r2SCAN-D4//ωB97X-D3(BJ) run on gaseous Y(NMe2)2(OH), name: bis(dimethylamido)(hydroxo)yttrium (remark: not checked against measurements) finished: vertical ionization potential = 6.81 eV, first adiabatic ionization energy = 6.62 eV, vertical electron affinity = 0.28 eV, EA_adiab = 0.51 eV, vertical detachment energy of the anion = 0.65 eV
CCSD(T)//ωB97X-D3(BJ) run on gaseous SbH(NEtMe)2, name: bis(ethylmethylamido)hydridoantimony (remark: not checked against measurements) finished: vertical ionization potential = 7.58 eV, first adiabatic ionization energy = 7.21 eV
PBE0-D3(BJ)//ωB97X-D3(BJ) run on gaseous Ni(OH)(dmap), name: (1-dimethylamino-2-propoxo)(hydroxo)nickel (remark: not checked against measurements) finished: vertical ionization potential = 8.31 eV, first adiabatic ionization energy = 7.88 eV, vertical electron affinity = 0.13 eV, EA_adiab = 0.47 eV, vertical detachment energy of the anion = 0.92 eV
r2SCAN-D4//ωB97X-D3(BJ) run on gaseous MnCp(CO)2(CNMe), name: dicarbonyl(cyclopentadienyl)(methyl isocyanide)manganese (remark: not checked against measurements; the double hybrid and the other functionals disagree) finished: vertical ionization potential = 7.00 eV, first adiabatic ionization energy = 6.91 eV
r2SCAN-D4//ωB97X-D3(BJ) run on gaseous Pd(OH)(dmap), name: (1-dimethylamino-2-propoxo)(hydroxo)palladium (remark: not checked against measurements) finished: vertical ionization potential = 7.37 eV, vertical electron affinity = 0.83 eV, EA_adiab = 1.37 eV, vertical detachment energy of the anion = 1.83 eV
B2GP-PLYP-D3(BJ)//ωB97X-D3(BJ) run on gaseous S(OH)(OtBu), name: (tert-butoxo)(hydroxo)sulfur (remark: not checked against measurements) finished: vertical ionization potential = 8.52 eV, first adiabatic ionization energy = 7.87 eV, adiabatic electron affinity (AEA) for forming the rearranged anion = 1.32 eV, vertical detachment energy (VDE) of the structurally rearranged anion = 2.06 eV
r2SCAN-D4//ωB97X-D3(BJ) run on gaseous SnCl3(hfac), name: trichloro(hexafluoroacetylacetonato)tin (remark: not checked against measurements) finished: vertical ionization potential = 10.13 eV, first adiabatic ionization energy = 9.89 eV, vertical electron affinity = 2.19 eV, EA_adiab = 2.97 eV, vertical detachment energy of the anion = 3.47 eV
B2GP-PLYP-D3(BJ)//ωB97X-D3(BJ) run on gaseous La(NH2)(NMe2)2, name: amidobis(dimethylamido)lanthanum (remark: not checked against measurements) finished: vertical ionization potential = 7.28 eV, first adiabatic ionization energy = 6.65 eV, vertical electron affinity = 0.16 eV, EA_adiab = 0.29 eV, vertical detachment energy of the anion = 0.44 eV
B2GP-PLYP-D3(BJ)//ωB97X-D3(BJ) run on gaseous MnCp(CO)2(PH3), name: dicarbonyl(cyclopentadienyl)(phosphine)manganese (remark: not checked against measurements; the double hybrid and the other functionals disagree) finished: vertical ionization potential = 7.95 eV, first adiabatic ionization energy = 7.93 eV
B2GP-PLYP-D3(BJ)//ωB97X-D3(BJ) run on gaseous S(NHMe)(NEtMe), name: (ethylmethylamido)(methylamido)sulfur (remark: not checked against measurements) finished: vertical ionization potential = 8.40 eV, first adiabatic ionization energy = 7.16 eV
CCSD(T)//ωB97X-D3(BJ) run on gaseous Y(NH2)(OEt)2, name: amidodiethoxoyttrium (remark: not checked against measurements) finished: vertical ionization potential = 8.73 eV, first adiabatic ionization energy = 7.98 eV, vertical electron affinity = 0.20 eV, EA_adiab = 0.45 eV, vertical detachment energy of the anion = 0.64 eV
CCSD(T)//ωB97X-D3(BJ) run on gaseous AlMe2(Me-amd), name: (N,N'-dimethylacetamidinato)dimethylaluminium (remark: not checked against measurements) finished: vertical ionization potential = 8.11 eV, first adiabatic ionization energy = 7.78 eV
CCSD(T)//ωB97X-D3(BJ) run on gaseous V(vinyl)Cl3, name: trichloro(vinyl)vanadium (remark: not checked against measurements; a large triples correction; this method's vertical and adiabatic electronic energies are in an impossible order, so at least one is poor) finished: vertical ionization potential = 8.55 eV
CCSD(T)//ωB97X-D3(BJ) run on gaseous CoCp(C2H4), name: (cyclopentadienyl)(ethylene)cobalt (remark: not checked against measurements; spin-contaminated) finished: vertical ionization potential = 7.41 eV, first adiabatic ionization energy = 6.82 eV, vertical electron affinity = 0.39 eV, EA_adiab = 0.95 eV, vertical detachment energy of the anion = 0.94 eV
ωB97M-V//ωB97X-D3(BJ) run on gaseous Cr(C2H4)(CO)4, name: tetracarbonyl(ethylene)chromium (remark: not checked against measurements) finished: vertical ionization potential = 7.61 eV, vertical electron affinity = 1.05 eV, EA_adiab = 1.40 eV, vertical detachment energy of the anion = 2.10 eV
CCSD(T)//ωB97X-D3(BJ) run on gaseous ReBr5, name: rhenium pentabromide (remark: not checked against measurements) finished: vertical ionization potential = 8.82 eV, first adiabatic ionization energy = 8.89 eV, vertical electron affinity = 3.35 eV, EA_adiab = 3.95 eV, vertical detachment energy of the anion = 4.31 eV